Calculated properties

metallic rhodium, (311) slab, around 11 angstroms thick, outermost rhodium swapped out for ruthenium by DFT-PBEsol => near-Fermi-level density of states (DOS, window half-width ≈ 0.2 eV) 1.541 states/eV per atom
PtCu2 (space group P21/m), (010) surface, 5.4 Å film by DFT-PBEsol => surface energy γ 2.1 J/m2
zinc aluminate spinel, neutral missing zinc atom, 28-atom supercell by DFT-PBEsol => net spin magnetisation per cell 2 Bohr magnetons, largest on-site spin moment 0.362 Bohr magnetons
Ba2ZnWO6 (space group Fm-3m), neutral W-on-Zn antisite, 40-atom cell, from the pure elements by DFT (r2SCAN) => E_f 1.5 eV
Hf₃ZrAu₆In₆ (space group I4̄2m) by DFT-PBE => formation energy per atom -0.3 eV per atom
stishovite (SiO2) (space group P42/mnm), (110) surface, 14.8 Å film by PET-MAD-S 1.6 (machine-learned potential) => surface energy γ 1.4 J/m2; vs experiment: SiO2 (phase not stated): mean surface energy = 0.307 J/m² (silica)
Au₂Cu (space group P3̄m1) by DFT-PBEsol => V/N 16 Å³ per atom
palladium diarsenide (space group I4/mmm), two-dimensional (2D) nanosheet, 2-layer stack by rev-vdW-DF2 => WF 4.7 eV
RhPtCo₃Al₁₀ (space group Pm), neutral missing aluminum atom (site 6 of 10), 30-atom cell, chemical potentials of the pure elements by DFT-PBEsol => E_f 2.0 eV
RhPt (space group R-3m), (10-10) surface, 4.7 Å film by DFT (r2SCAN) => near-Fermi-level density of states (DOS, window half-width ≈ 0.2 eV) 1.684 states/eV per atom
hexagonal diplatinum silicide, (101̄0) slab, 16.9 Å thick film by DFT (LDA) => near-Fermi-level density of states (DOS, window half-width ≈ 0.2 eV) 0.231 states/eV per atom
niobium monoarsenide (space group I4₁md), (1 1 0) slab, 7.3 Å thick film by DFT-PBEsol => average nearest-neighbour interatomic distance 2.534 Å, slab thickness between the outermost nuclei 6.336 Å, closest atom–atom distance 2.462 Å
Mo, (111) film, about 8 Å thick, with Nb for the outermost Mo by vdW-DF2 => near-Fermi-level density of states (DOS, window half-width ≈ 0.2 eV) 0.834 states/eV per atom
L10 NiPt (space group P4/mmm), (1 1 0) slab, 3.8 Å thick film by WC => near-Fermi-level density of states (DOS, window half-width ≈ 0.2 eV) 1.552 states/eV per atom, spin polarization P close to the Fermi level -55.40 %, largest on-site spin moment 0.840 Bohr magnetons
SnSeS (space group Imma), (1 1 0) slab, 8.0 Å thick film by DFT-PBEsol => electron affinity (EA) 5.1 eV
WMoN₂ (space group P6₃/mmc), neutral missing tungsten atom, 32-atom supercell by DFT (r2SCAN) => near-Fermi-level density of states (DOS, window half-width ≈ 0.4 eV) 0.326 states/eV per atom
InGaPAs (space group P3m1), neutral indium-on-arsenic antisite (next to 1 Ga and 3 In), 32-atom supercell by DFT-PBE => mean radial shift ⟨Δr⟩ of the defect's first neighbours (negative if inward) 0.127 Å, displacement d_max of the most displaced host atom 0.198 Å
ScAl₂N₃ (space group P3̄m1), substitutional oxygen on the nitrogen site (next to 1 Al and 4 Sc), site fraction 1/18 by BLYP (remark: doubtful: it includes the strain energy of another functional's geometry) => ΔE_sub -1.9 eV
Ga5AlAs6 (space group R3), neutral Al-on-As antisite (site 4 of 4), 24-atom cell, from the pure elements by DFT-PBEsol (remark: doubtful) => E_f 2.7 eV
ScInGaN₃ (space group P3m1) by DFT (LDA) (remark: doubtful: it includes the strain energy of another functional's geometry) => formation energy per atom -0.9 eV per atom
Cs2AuCuO2 (space group C2/m), (010) surface, 8.7 Å film by DFT (r2SCAN) => theoretical lowest direct bandgap 1.073 eV
NaLiCdSiO₄ (space group Pmm2) by DFT-PBEsol => V/N 11 Å³ per atom
Zr₃Ti₂N₅ (space group C2/m), (1 0 0) slab, 10.6 Å thick film by DFT-PBEsol (remark: doubtful: it includes the strain energy of another functional's geometry) => surface energy γ 2.0 J/m2
Sc₂AlN₃ (space group C2/m), substitutional oxygen on the nitrogen site (site 4 of 4), 16.7% O doping by DFT-PBE (remark: doubtful: the result may have an error that comes from the set-up or the analysis) => average distance from the dopant site to its 6 nearest neighbors 2.308 Å